Crystal & Case & Functional & Mean bond length from Co to the ligand's sulfuryl O [Å] & Average Co–OH₂ bond length [Å] & Count of donated hydrogen bonds to outer-sphere water & Hydrogen-bond number N$_{HB}$ (donor: outer waters, acceptor: solute) \\
\hline
[Co(SO$_{4}$)(H$_{2}$O)$_{5}$]+ in aqueous media & octahedral, singlet, ligand bound by 1 sulfuryl O; ligand, in any protonation state: sulfate & B3LYP-D4/C-PCM with 12 explicit outer waters & 1.910 & 1.921 & 8 & 5 \\